Simulation summary

When Pd3Au3Cu2 [Immm] is calculated with r2SCAN, the average DOS within approximately ±0.2 eV of the Fermi level is 0.266 states/eV per atom.

When Hg substituting for Ga in LaRh3Ga2 [P6/mmm] (16.7% Hg) is calculated with r²SCAN+SOC, the average DOS within approximately ±0.4 eV of the Fermi level is 0.505 states/eV per atom.

We ran MS-B86bl on a neutral vacant Cu site (Va_Cu) (11-fold site) in TiCu2Al3 [Pm] (simulation box of 24 atoms) and found that its average DOS within approximately ±0.4 eV of the Fermi level is 0.436 states/eV per atom.

When the Pt4CuGa(100) surface [C2/m] (slab thickness = 5.5 Å) is calculated with r2SCAN, the surface formation energy is 1.8 J m-2.

When the (001) surface of Hf4S [P2/c] (8.6 Å film) is calculated with LDA, the work function Φ is 3.5 eV.

When BaSrNiMoO6 [F-43m] is calculated with HSE06, the magnetization M is 0.2 μ_B/atom.

When the Zr4CoNi(100) surface [I422] (slab thickness = 9.5 Å) is calculated with r2SCAN, the average DOS within approximately ±0.2 eV of the Fermi level is 0.949 states/eV per atom.

We ran PET-OMAD-S (machine-learned potential) on a Tl-for-In substitution (Tl_In) (site 2 of 3) in Ba2Pd3AgIn4 [C222] (1 of 12 replaced) and found that its ΔE_sub is 0.4 eV.

We ran PBEsol on neutral interstitial Cu (Cu_i) in K3InCl6 [R-3] (simulation box of 30 atoms) and found that its computed largest energy gap near the Fermi level is 1.692 eV and its computed HOMO-LUMO gap is 0.245 eV.

We ran r2SCAN on a La-for-Ca substitution (La_Ca) (14-fold site) in Ca4AuAg2In [R-3m] (1 of 16 replaced) and found that its lattice parameter along the a axis is 5.247 Å, its unit-cell parameter c is 25.71 Å, its mean dopant-site bond length (CN = 14) is 3.438 Å and its relative change in mean atomic volume is 0.883 %.

When a neutral Bi self-interstitial (Bi_i) in La5Rh2Bi [Fmmm] (32-atom supercell, referenced to the pure elements) is calculated with AM05 (remark: doubtful: it includes the strain energy of another functional's geometry), the formation energy E_f is -1.0 eV.

When the Ta5Pd(010) surface [Cmmm] (slab thickness = 20.2 Å) is calculated with r2SCAN, the surface formation energy is 2.9 J m-2.

When HfBi2 [P4/nmm] is calculated with PBEsol (remark: doubtful), the average DOS within approximately ±0.4 eV of the Fermi level is 0.361 states/eV per atom.

We ran LDA on the TiCo5(100) surface [Cmmm] (slab thickness = 7.0 Å) (remark: doubtful) and found that its average DOS within approximately ±0.2 eV of the Fermi level is 1.465 states/eV per atom, its spin polarisation near the Fermi level is -62.21 % and its maximum local spin moment is 1.627 Bohr magnetons.

We ran HSEsol on the Ru4FeGa5(110) surface [P4/mmm] (slab thickness = 4.2 Å) (remark: doubtful) and found that its work function Φ is 4.8 eV.

When Pd3In2Sb [Cmcm] is calculated with r2SCAN, the atomic volume is 20 Å^3/atom.

We ran sX-LDA on the GeSi2(001) surface [Pmna] (d_slab = 8.3 Å, hydrogen termination) and found that its computed bandgap energy is 1.5 eV.

We ran HSE03+SOC on the La3ZnIn2(110) surface [P4/mmm] (slab thickness = 5.3 Å) and found that its computed bandgap energy is 0.0 eV.

When the CaP4(010) surface [P21/c] (slab thickness = 10.3 Å) is calculated with HISS, the computed direct band gap is 1.767 eV.

We ran r²SCAN+rVV10 on a Ta-for-W substitution (Ta_W) in K3HWOS4 [Pmn21] (1 of 4 replaced) and found that its net spin magnetization integrated over the cell is 1 Bohr magnetons and its maximum local spin moment is 0.203 Bohr magnetons.

When HfZrV2Se8 [C2/m] is calculated with r2SCAN (remark: doubtful: differences from other cells or methods may come from unequal k-meshes, smearings or other settings), the spin polarisation near the Fermi level is 69.16 %.

When a neutral osmium antisite on the iodine site (site 4 of 5) in I10La6Os [P-1] (calculated in a cell of 34 atoms) is calculated with HSE06, the computed largest energy gap near the Fermi level is 0.648 eV, the computed HOMO-LUMO gap is 0.648 eV, the net spin magnetization integrated over the cell is 1 Bohr magnetons and the maximum local spin moment is 0.074 Bohr magnetons.

We ran N12 on the (100) surface of MgZn2WN4 [I-42m] (9.4 Å film) and found that its valence band maximum below the vacuum level is 5.5 eV.

We ran HSE06 on a film, in (11-20) orientation, of LaAuGe (thickness t ≈ 9 Å (ordered-cell indices), Cd substitution at the outermost Au sites) and found that its work function Φ is 4.1 eV.

We ran WC on a neutral vacant Cl site (Va_Cl) in Cs2PtCl4 [P4/mmm] (simulation box of 28 atoms) and found that its net spin magnetization integrated over the cell is 1 Bohr magnetons and its maximum local spin moment is 0.663 Bohr magnetons.

When the (100) surface of In4AlP3Sb2 [I-4m2] (4.3 Å film) is calculated with r2SCAN, the E_vac − E_CBM is 3.7 eV.

We ran LDA on a neutral vacant Au site (Va_Au) (10-fold site) in CaScAu4Al2 [R-3m] (32-atom supercell, referenced to the pure elements) (remark: doubtful: it includes the strain energy of another functional's geometry) and found that its formation energy E_f is 1.2 eV.

When Cu substituting for As in β-As2Te3 [R-3m] (1 in 14) is calculated with r²SCAN+rVV10, the computed largest energy gap near the Fermi level is 0.465 eV and the computed HOMO-LUMO gap is 0.000 eV. As measured, undoped As2Te3 (monoclinic, C2/m) has a band gap of 1.0 eV (0 K).

When Hf3Ni2Si4 [C2/m] is calculated with r²SCAN-L (remark: doubtful: it includes the strain energy of another functional's geometry), the E_f is -0.7 eV/atom.

We ran HSE06 on the ScFe4P2(001) surface [P42/mnm] (slab thickness = 5.3 Å) (remark: doubtful: it includes the strain energy of another functional's geometry) and found that its surface formation energy is 1.5 J m-2.

When Zn4In2AsPN8 [Pm] is calculated with mBEEF (remark: doubtful), the hole effective mass m_h* harmonically averaged over directions is 1.038 m_e.

When the (10-10) surface of SrIn5 [P6/mmm] (13.4 Å film) is calculated with r2SCAN, the work function Φ is 4.0 eV.